gaseous GaCl2(OtBu), name: (tert-butoxo)dichlorogallium
functional: G0W0@ωB97X-D3(BJ)//ωB97X-D3(BJ)
remark: not checked against measurements
binding energy of occupied level 20, counted from the highest, with levels of like energy grouped: 27.8 eV
binding energy of occupied level 21, counted from the highest, with levels of like energy grouped: 30.9 eV